According to r2SCAN, the V_Si–P complex in orthorhombic titanium disilicide (TiSi2) in Fddd, no. 70 (P next to 5 Ti and 9 Si) (remark: not checked against measurements; a lower, broken-up form of the interstitial isn't counted) has a vacancy trapping energy of interstitial phosphorus neglecting zero-point energy (positive when trapping is favorable) of 5.15 eV and an interstitial P–vacancy binding energy including zero-point energy (positive = attractive) of 5.16 eV.